Calculated properties

oxygen difluoride [Imm2, orthorhombic]
functional: the Bethe-Salpeter equation for an X-ray absorption spectrum (on r2SCAN's bands)
X-ray absorption cross section at the first maximum of the fluorine K edge from the Bethe–Salpeter equation: 5.37 Mb